According to CCSD(T)//ωB97X-D3(BJ), the gas-phase dissociative ionization e⁻ + V(OMe)3 → V(OMe)2⁺ + OCH3 + 2 e⁻ (remark: not checked against measurements) has a 0 K thermochemical threshold energy of 10.67 eV.
According to CCSD(T)//ωB97X-D3(BJ), the gas-phase dissociative electron attachment e⁻ + triaz → CH3CHNNNCH(CH3)2 + CH3⁻ (parent molecule: the neutral radical of the 1,3-diisopropyltriazenido ligand) (remark: not checked against measurements) has a 0 K thermochemical threshold energy of 1.04 eV.
According to ωB97M-V//ωB97X-D3(BJ), the gas-phase dissociative ionization e⁻ + LaH(OiPr)2 → LaH(OiPr)⁺ + OiPr + 2 e⁻ (remark: not checked against measurements) has a 0 K thermochemical threshold energy of 9.91 eV.
According to r2SCAN-D4//ωB97X-D3(BJ), the gas-phase dissociative electron attachment e⁻ + YCl2(NHtBu) → YCl2⁻ + NHtBu (remark: not checked against measurements) has a 0 K thermochemical threshold energy of 2.75 eV.
According to B2GP-PLYP-D3(BJ)//ωB97X-D3(BJ), the gas-phase ion-pair formation e⁻ + Mo(CO)(PMe3) → Mo(PMe3)⁻ (as loosely held pieces) + CO⁺ + e⁻ (remark: not checked against measurements; spin-contaminated) has a 0 K thermochemical threshold energy of 15.74 eV.
According to CCSD(T)//ωB97X-D3(BJ), the gas-phase dissociative electron attachment e⁻ + SeMe(tBu) → SeMe + tBu⁻ (remark: not checked against measurements) has a 0 K thermochemical threshold energy of 2.56 eV.
At the B2GP-PLYP-D3(BJ)//ωB97X-D3(BJ) level, the gas-phase dissociative ionization e⁻ + Pt(CO)3(CNMe) → Pt(CO)2(CNMe)⁺ + CO + 2 e⁻ (CNMe: methyl isocyanide) (remark: not checked against measurements) shows a 0 K thermochemical threshold energy of 8.30 eV.
At the PBE0-D3(BJ)//ωB97X-D3(BJ) level, fragmentation of the vapor-phase ScCl3(py) complex on electron capture into a ScCl3⁻ ion and a pyridine molecule (py: pyridine) (remark: not checked against measurements) shows a 0 K thermochemical threshold energy of -0.14 eV.
According to B2GP-PLYP-D3(BJ)//ωB97X-D3(BJ), the gas-phase ion-pair formation e⁻ + V(NtBu)Br3 → V(NtBu)Br2⁺ + Br⁻ + e⁻ (remark: not checked against measurements) has a 0 K thermochemical threshold energy of 8.07 eV.
At the CCSD(T)//ωB97X-D3(BJ) level, the gas-phase dissociative electron attachment e⁻ + ZnCpMe → ZnMe⁻ + Cp (remark: not checked against measurements) shows a 0 K thermochemical threshold energy of 2.54 eV.
At the CCSD(T)//ωB97X-D3(BJ) level, the gas-phase dissociative ionization e⁻ + GeH3(OtBu) → GeH3⁺ + OtBu + 2 e⁻ (remark: not checked against measurements) shows a 0 K thermochemical threshold energy of 11.81 eV.
According to PBE0-D3(BJ)//ωB97X-D3(BJ), the ScCl2⁻ + t-Bu channel of dissociative electron attachment to gas-phase Sc(tBu)Cl2 (remark: not checked against measurements) has a 0 K thermochemical threshold energy of 1.11 eV.
According to ωB97M-V//ωB97X-D3(BJ), the gas-phase dissociative ionization e⁻ + PdCp2 → PdCp⁺ + Cp + 2 e⁻ (remark: not checked against measurements; a ground state's spin is unsure) has a 0 K thermochemical threshold energy of 9.30 eV.
At the ωB97M-V//ωB97X-D3(BJ) level, the gas-phase dissociative ionization e⁻ + Pt(CO)3(NMe3) → Pt(CO)2(NMe3) + CO⁺ + 2 e⁻ (remark: not checked against measurements) shows a 0 K thermochemical threshold energy of 14.90 eV.
At the CCSD(T)//ωB97X-D3(BJ) level, the gas-phase dissociative electron attachment e⁻ + TeMe(OtBu) → Te(OtBu) + CH3⁻ (remark: not checked against measurements) shows a 0 K thermochemical threshold energy of 2.17 eV.
At the PBE0-D3(BJ)//ωB97X-D3(BJ) level, the gas-phase dissociative electron attachment e⁻ + YCp2(SH) → YCp(SH)⁻ + Cp (remark: not checked against measurements) shows a 0 K thermochemical threshold energy of 3.80 eV.
At the CCSD(T)//ωB97X-D3(BJ) level, the gas-phase dissociative electron attachment e⁻ + GeH(NMe2)2 → Ge(NMe2)2 + H⁻ (remark: not checked against measurements) shows a 0 K thermochemical threshold energy of 0.56 eV.
According to CCSD(T)//ωB97X-D3(BJ), the gas-phase ion-pair formation e⁻ + SiH3(NsBu2) → SiH3⁻ + NsBu2⁺ (rearranged) + e⁻ (remark: not checked against measurements) has a 0 K thermochemical threshold energy of 6.93 eV.
According to ωB97M-V//ωB97X-D3(BJ), the gas-phase dissociative ionization e⁻ + Fe(iPr-amd)2 → Fe(iPr-amd)⁺ + iPr-amd + 2 e⁻ (iPr-amd: N,N'-diisopropylacetamidinato) (remark: not checked against measurements) has a 0 K thermochemical threshold energy of 10.03 eV.
According to ωB97M-V//ωB97X-D3(BJ), the gas-phase ion-pair formation e⁻ + W(CO)4(NMe3) → W(CO)3(NMe3)⁻ + CO⁺ + e⁻ (remark: not checked against measurements) has a 0 K thermochemical threshold energy of 15.17 eV.
According to B2GP-PLYP-D3(BJ)//ωB97X-D3(BJ), the gas-phase channel e⁻ + Fe(CO)3·C4H8O → Fe(CO)3 + C4H8O•⁺ + 2 e⁻ (thf: tetrahydrofuran) (remark: not checked against measurements; spin-contaminated) has a 0 K thermochemical threshold energy of 9.96 eV.
At the CCSD(T)//ωB97X-D3(BJ) level, electron-impact cracking of ZrF4(PH3) gas to ZrF4⁺ + PH3 + 2e⁻ (remark: not checked against measurements) shows a 0 K thermochemical threshold energy of 14.52 eV.
According to ωB97M-V//ωB97X-D3(BJ), the gas-phase ion-pair formation e⁻ + Te(NMe2) → Te⁻ + NMe2⁺ (rearranged) + e⁻ (remark: not checked against measurements) has a 0 K thermochemical threshold energy of 5.68 eV.
According to B2GP-PLYP-D3(BJ)//ωB97X-D3(BJ), the gas-phase ion-pair formation e⁻ + Cu(acac)(C2Me2) → Cu(C2Me2)⁺ + acac⁻ + e⁻ (C2Me2: 2-butyne, acac: acetylacetonato) (remark: not checked against measurements) has a 0 K thermochemical threshold energy of 7.70 eV.
According to r2SCAN-D4//ωB97X-D3(BJ), the gas-phase dissociative electron attachment e⁻ + Y(NEtMe)2(OH) → Y(NEtMe)(OH) + NEtMe⁻ (remark: not checked against measurements) has a 0 K thermochemical threshold energy of 2.73 eV.
At the ωB97M-V//ωB97X-D3(BJ) level, the gas-phase dissociative electron attachment e⁻ + NiMe2(cod) → NiMe(cod)⁻ (rearranged) + CH3 (cod: 1,5-cyclooctadiene) (remark: not checked against measurements) shows a 0 K thermochemical threshold energy of 1.56 eV.
According to ωB97M-V//ωB97X-D3(BJ), the gas-phase ion-pair formation e⁻ + NbCl5(thf) → NbCl5⁻ + THF⁺ + e⁻ (thf: tetrahydrofuran) (remark: not checked against measurements) has a 0 K thermochemical threshold energy of 6.82 eV.
At the CCSD(T)//ωB97X-D3(BJ) level, electron-impact cracking of WF4(OH) gas to WF4⁺ + OH + 2e⁻ (remark: not checked against measurements) shows a 0 K thermochemical threshold energy of 13.00 eV.
At the r2SCAN-D4//ωB97X-D3(BJ) level, the gas-phase dissociative electron attachment e⁻ + Zr(OMe)4(OMe2) → Zr(OMe)4⁻ + Me2O (remark: not checked against measurements) shows a 0 K thermochemical threshold energy of 0.80 eV.
At the CCSD(T)//ωB97X-D3(BJ) level, the gas-phase ion-pair formation e⁻ + MoMeCl5 → MoCl5⁻ + CH3⁺ + e⁻ (remark: not checked against measurements; some of this molecule's thresholds have a large triples correction) shows a 0 K thermochemical threshold energy of 6.17 eV.
At the ωB97M-V//ωB97X-D3(BJ) level, the gas-phase dissociative electron attachment e⁻ + ScCl3(PMe3) → ScCl3⁻ + PMe3 (remark: not checked against measurements) shows a 0 K thermochemical threshold energy of -0.38 eV.
According to ωB97M-V//ωB97X-D3(BJ), the gas-phase dissociative ionization e⁻ + Cu(nacnac)(C2H4) → Cu(nacnac)⁺ + C2H4 + 2 e⁻ (nacnac: N,N'-dimethyl-2,4-pentanediiminato) (remark: not checked against measurements) has a 0 K thermochemical threshold energy of 7.93 eV.